crystal & symmetry & functional & result \\
\hline
half-Heusler BiGdPt & - & r²SCAN+rVV10 & optical dielectric constant (real part, 633 nm) 15; imaginary dielectric function ε$_2$(633 nm) 19 \\
Fe$_2$GaSi & Pm$\bar{3}$m, #221 & DFT-r2SCAN & iron site moment 0.15 μ_B \\
Y2AuGe2 & C2/m & DFT-r2SCAN & E$_f$ -0.89 eV atom⁻¹ \\
AlCoSi & F$\bar{4}$3m, #216 & DFT-r2SCAN & incompressibility 160 GPa \\
Bi$_2$InZr & P4/mmm, #123 & r²SCAN+rVV10 & Zr 4d orbital occupancy per atom 3.2; Zr 4d-band center vs. E$_F$ (occupied states) -1.90 eV; In 5s orbital occupancy per atom 1.4; In 5s-band center vs. E$_F$ (occupied states) -5.04 eV; In 5p orbital occupancy per atom 1.7; Bi 6s orbital occupancy per atom 1.7 \\
MoTaZn$_4$ & F$\bar{4}$3m, #216 & DFT-r2SCAN & unscreened free-electron (Drude) plasma energy 3.46 eV; energy of the lowest-lying plasmon 17.08 eV; solar absorptance of an opaque sample 46 %; visible transmittance T$_{vis}$ at a film thickness of 10 nm 19 %; interband ε$_2$ averaged over 800–2500 nm 29 \\
PdPt$_2$Sn$_3$Y$_3$ & P$\bar{6}$2m, #189 & DFT-r2SCAN & Y 4d orbital occupancy per atom 2.1; Y 4d-band center vs. E$_F$ (occupied states) -2.73 eV; Pd 4d orbital occupancy per atom 9.2; Pd 4d-band center vs. E$_F$ (occupied states) -3.89 eV; Pt 5d orbital occupancy per atom 9.0; Pt 5d-band center vs. E$_F$ (occupied states) -3.56 eV \\
DyGeIr & Pnma, #62 & DFT-r2SCAN & average atomic basin volume of dysprosium from Bader analysis 15.6 Å^3; average atomic basin volume of iridium from Bader analysis 23.3 Å^3; average atomic basin volume of germanium from Bader analysis 16.7 Å^3 \\
Y4ZnN3 & P63/mmc & DFT-r2SCAN & E$_f$ -1.47 eV atom⁻¹ \\
Bi$_2$Na$_3$PSr$_3$ & P$\bar{6}$2m, #189 & r²SCAN+rVV10 & minimum sodium–phosphorus bond distance d$_{min}$ 3.03 angstrom; minimum strontium–phosphorus bond distance d$_{min}$ 3.19 angstrom; minimum sodium–bismuth bond distance d$_{min}$ 3.22 angstrom \\
CdCl$_6$RbY & P$\bar{3}$1c, #163 & r²SCAN+rVV10 & E$_f$ -2.20 eV atom⁻¹ \\
AgF$_8$Hg$_2$Pd & P2/m, #10 & DFT-r2SCAN & conduction-band effective mass 4.20 mₑ \\
Cu$_2$HfZn & P6$_3$/mmc, #194 & DFT-r2SCAN & plasma energy ħω_p 4.36 eV; rms Fermi velocity ⟨v_F²⟩^(1/2) 4.84 ×10⁵ m/s; ρ$_{0λ}$ product 13.1 ×10⁻¹⁶ Ω m²; smallest intraband plasma frequency 3.17 eV; ω$_p$,max 4.84 eV; ρ × λ (best axis) 10.8 ×10⁻¹⁶ Ω m² \\
LiH2PO4 & Pna21 & DFT-r2SCAN & average atomic basin volume of lithium from Bader analysis 3.1 Å^3; average atomic basin volume of hydrogen from Bader analysis 1.4 Å^3; average atomic basin volume of phosphorus from Bader analysis 2.9 Å^3; average atomic basin volume of oxygen from Bader analysis 17.9 Å^3 \\
Mn$_3$NiO$_8$ & R$\bar{3}$m, #166 & r²SCAN+U+rVV10 & main component V$_{zz}$ of the EFG tensor at Ni -3.51 ×10²¹ V/m²; (V$_{xx}$ − V$_{yy}$)/V$_{zz}$ at the Ni site 0.00; magnitude of the Ni quadrupole coupling constant 13.7 MHz; max. NQR freq. (Ni) 6.87 MHz; main component V$_{zz}$ of the EFG tensor at Mn 2.51 ×10²¹ V/m²; (V$_{xx}$ − V$_{yy}$)/V$_{zz}$ at the Mn site 0.10 \\
BaPdIn & C2/m & DFT-r2SCAN & unscreened free-electron (Drude) plasma energy 3.41 eV; lowest of the three principal unscreened plasma energies 1.98 eV; energy of the lowest-lying plasmon 9.37 eV; −Re(ε)/Im(ε) at a wavelength of 633 nm 0.47; solar absorptance of an opaque sample 42 %; visible transmittance T$_{vis}$ at a film thickness of 10 nm 39 % \\